[RPBE at r2SCAN's lattice] rutile SnO2 (space group P42/mnm), N on O's site next to Nb on Sn's site, charge 0, Cs symmetry: N-Nb bond distance at the defect site = 1.868 Å